Calculated properties

- KPd<sub>2</sub> (P6<sub>3</sub>/mmc): DFT (r2SCAN) crystallographic density D<sub>x</sub> 6.91 g/cm^3, signed distance to the hull of all other phases (positive above) 38 meV/atom, cohesive energy 3.03 eV atom⁻¹, Fermi-level density of states 0.82 per eV per atom
- rhodium sulfate (R-3): r2SCAN+rVV10 atomic volume 12 Å3/atom
- Zn<sub>15</sub>SnS<sub>16</sub> (I-43m): r2SCANh computed E<sub>g</sub> (with SOC) 1.98 eV, crystallographic density D<sub>x</sub> 4.13 g/cm^3, signed distance to the hull of all other phases (positive above) 54 meV/atom
- RbY<sub>7</sub>Te<sub>20</sub> (C222<sub>1</sub>): r2SCAN+rVV10 formation energy per atom -1.1 eV atom⁻¹
- FeTaO4 (I41md): harmonic phonons (r2SCAN+U, with PBEsol+U's Born charges) r2SCAN+U frequency of the lowest zone-center optical mode (imaginary reported as negative) 92 cm^-1, ω<sub>max</sub>(Γ) (r2SCAN+U, no LO-TO splitting) 852 cm^-1, lowest vibrational frequency among modes that double the unit cell (r2SCAN with Hubbard U, negative for an unstable mode) 45 cm^-1, r2SCAN+U most negative phonon frequency (0 if no imaginary modes) 0 cm^-1, maximum phonon frequency (r2SCAN+U) 852 cm^-1, r²SCAN+U mean phonon frequency ⟨ω⟩ 365 cm^-1
- Ni<sub>3</sub>Pt<sub>2</sub> (R-3m), (0001) facet, slab: large: DFT (r2SCAN) r2SCAN-calculated oxygen adsorption energy ΔE_O 2.45 eV, OOH adsorption energy (r2SCAN) 4.30 eV, ΔE(O*) − ΔE(OOH*) computed with r2SCAN -1.85 eV
- Li<sub>4</sub>IrPtGa<sub>2</sub> (R3m): DFT (r2SCAN) bulk modulus B<sub>0</sub> 98 GPa
- ordered Mg<sub>0.5</sub>Zn<sub>0.5</sub>SiO<sub>3</sub> (R3): DFT (r2SCAN) bulk modulus B<sub>0</sub> 254 GPa